Calculated properties

C₁₄N₂H₆SeO (#1); HSE06+D3(BJ); formation energy: 0.02 eV atom⁻¹
Ti4IrCo (P4/mmm), +3.6% shear strain between [100] and [001]; vdW-DF (remark: doubtful); largest single-site spin moment (m_max): 0.295 μ_B
intermetallic Ta₃Co₃Al₂ (#155); HSE06; formation energy: 0.07 eV atom⁻¹
intermetallic Fe₆GaMg (#123); SevenNet-0 (machine-learned potential); volume per atom: 12.6 Å³/atom
CdMgSe2 (P3m1); HSE06@PBE; calculated band gap: 2.09 eV
Ba2 Ga1 O6 Sb1 (#225); PBEsol (remark: doubtful); mh* (harmonic average over directions): 0.969 m0
Cu1 N2 P1 (#122), ε_biax = +2.4% in the (001) plane; PET-MAD-S 1.6 (machine-learned potential); volume per atom: 9.8 Å³/atom
AsSe (C2/c), at 3 GPa; rMS-RPBEl (remark: doubtful); electron band mass: 0.50 m0
MgInAlSe₄ (magnesium indium aluminum selenide) (#82); SevenNet-0 (machine-learned potential); formation energy: -0.88 eV atom⁻¹
CrCo5 (Amm2); mBEEF (remark: doubtful); calculated band gap: 0.00 eV
Ti3VRu2Si4 (Amm2), +3% uniaxial strain along [010]; vdW-DF; near-Fermi-level density of states (DOS, window half-width ≈ 0.2 eV): 0.726 states/eV per atom; spin polarization ratio near the Fermi energy: 5.36 %; largest single-site spin moment (m_max): 0.875 μ_B
C1 Fe1 La1 N1 (#129), at a pressure of 5 GPa; LDA; near-Fermi-level density of states (DOS, window half-width ≈ 0.2 eV): 0.388 states/eV per atom
intermetallic CoAg₂Al₂ (#44); PET-OMat-S (machine-learned potential); GH: 30.82 GPa; Young's modulus (Voigt–Reuss–Hill average): 83.69 GPa; νH: 0.358; vL (polycrystal): 4.418 km/s; transverse acoustic velocity vT in polycrystalline form: 2.080 km/s; Debye temperature from elastic wave velocities: 280.6 K
intermetallic Sr₂AgGa (#160); PET-OMat-S (machine-learned potential); volume per atom: 36.1 Å³/atom
Ga3SbN2As2 (Pm); r2SCAN; volume per atom: 19.3 Å³/atom
beta-NaFeO2-type ZnGeN₂, -1% uniaxial deformation along [001]; PBEsol; mh* (harmonic average over directions): 0.567 m0; strain energy: 1.231 meV atom⁻¹; applied uniaxial stress (σ > 0 for tension): -3.326 GPa
N1 Si1 Zr3 (#63); HSE06; volume per atom: 16.4 Å³/atom
intermetallic CdAg₃ (#221); r2SCAN+D3(BJ); near-Fermi-level density of states (DOS, window half-width ≈ 0.2 eV): 0.261 states/eV per atom; Fermi velocity averaged over the Fermi surface: 13.35 10⁵ m/s
intermetallic CsKInBi (#160), at a pressure of 1.5 GPa; LAK; calculated band gap: 0.57 eV
As1 B4 P3 (#121), -3% uniaxial deformation along [001]; GW (G₀W₀@HSE06); calculated Eg (direct): 1.709 eV
ordered ScSi₀.₂₅Ge₀.₇₅ (#2), P1̄-type order, 50% pairs of dissimilar atoms; r2SCAN; near-Fermi-level density of states (DOS, window half-width ≈ 0.4 eV): 0.478 states/eV per atom; energy difference ΔE with respect to the Cm ordered configuration: -0.432 meV atom⁻¹
intermetallic NbVRu₃Pb₂ (#160); PET-OMAD-S (machine-learned potential); minimum optical phonon frequency ω_min at the Γ point (imaginary modes negative): 81.67 cm-1
Ag2 Ba1 S1 Se3 Sn1 (#8); MACE-MPA-0 (machine-learned potential); formation energy: -0.74 eV atom⁻¹
SrAu2 (P6/mmm); PBEsol; formation energy: -0.67 eV atom⁻¹